First-principles data

At the vdW-DF-C09 level, SrCaLa4C2Sn2 (space group I4/mmm, No. 139) (remark: doubtful: it includes the strain energy of another functional's geometry) shows an enthalpy of mixing ΔH_mix from the P4/mmm end members CaLa2CSn and SrLa2CSn of 2.527 meV/atom.